crystal  symmetry  case  functional  remark  mean electron mass [m_e]
ordered In0.2Al0.8P0.6Sb0.4  R3m, no. 160  -  PBEsol  doubtful  0.37
SrTeO4  P2/c, no. 13  -  LDA  -  0.49
ordered Cd0.4Zn0.6S0.8Se0.2  Imm2, no. 44  -  HISS  -  0.19
HRhS2  Pmn21, no. 31  atomically thin sheet, 3 layers  LDA  doubtful  0.19
MgAgCl3  P21/m, no. 11  -  HISS  -  0.40
Zn3Cd5SeTe7  Pmm2  -  LDA  -  0.05
InAl5As6  C2  -  EV93  doubtful  0.36
Cs4CrTe4  I-42m  -  r2SCAN  doubtful  1.56
Li4Ge2S5O  Cm, no. 8  -  r2SCAN  -  0.42
Ag4In4Se3S5  P1  -  WC  -  0.07
CsRb2Ag3Bi2  R-3m, no. 166  -  SCAN+rVV10  -  0.28
Mg2Pb3S3Se2  R-3m, no. 166  -  EV93  -  0.34
BaSr2Si3O9  R3m  -  TASK  -  0.47
Sb2S2Te  R3m  sheet, 1 layer  HISS  -  0.22
ordered Ba1.5Ca0.5WO3F4  P1, no. 1  -  PBEsol  doubtful  2.93
CsRhSe2  R-3m  -  HSE06  doubtful  0.31
ordered Ba1.5Sr1.5TaN3  Pm, no. 6  -  PBEsol  -  0.73
ordered PbHf0.5Zr0.5O3  R-3, no. 148  -  TASK  -  0.42
ordered Rb0.5K0.5Mg3CdP3  Fmm2, no. 42  -  r2SCAN  -  0.40
In2Ga2BAs5  I-4m2, no. 119  -  HISS  -  0.08
C2N2H5Cl  Cmc21  sheet, 2 layers  TASK  -  3.16
BaPdO3  P63mc, no. 186  -  MGGAC  -  1.63
CuAgZnBr4  P222  -  HSE06  -  0.29
FrKCl2  R-3m, no. 166  -  PBEsol  -  0.38